Fe<sub>3</sub>GaGe<sub>2</sub> (P6/mmm) by r2SCAN meta-GGA => calculated density 7.29 g cm⁻³, energy relative to the most stable decomposition products 1 meV per atom, cohesive energy 4.18 eV atom⁻¹, total density of states (TDOS) at E<sub>F</sub> 0.30 per eV per atom
TaOs8C (Cmcm), (110) surface by r2SCAN meta-GGA => surface energy per unit area 3.45 J/m^2